rhombohedral NaK2SbCl6 (space group R3, no. 146), Sb_Cl[0] (site 1 of 2), calculated in a cell of 30 atoms by HSE06 => calculated widest gap near the Fermi level 2.007 eV, calculated gap between filled and empty levels 2.007 eV
Ti$_{2}$FePtSb$_{2}$ (space group Fdd2, orthorhombic) by HSE06 => calculated widest gap near the Fermi level 1.595 eV, calculated gap between filled and empty levels 1.595 eV
TiVCl$_{6}$ (space group C2/m, monoclinic), zirconium at the vanadium position, 1 in 4 by HSE06+D3(BJ) => calculated widest gap near the Fermi level 1.470 eV, calculated gap between filled and empty levels 1.470 eV, net spin moment of the cell 1 μB, largest spin moment on one atom 2.365 μB
InCu$_{7}$O$_{4}$ (space group C2/m, monoclinic) by LDA+U => calculated widest gap near the Fermi level 0.483 eV, calculated gap between filled and empty levels 0.483 eV